compound, space group, functional, remark, highest Γ-point phonon frequency [cm^-1]
Sr2Ir2AlSi, P4mm, HSE, without LO-TO splitting, 364